Simulation summary

We ran PBE+U on rhombohedral Sr3ScCrO6 [R-3c, #167] and found that its maximum atom-resolved spin moment is 2.880 μB.
We ran DFT-PBE on monoclinic Pb2MnS3 [C2/m, #12] and found that its maximum atom-resolved spin moment is 4.204 μB.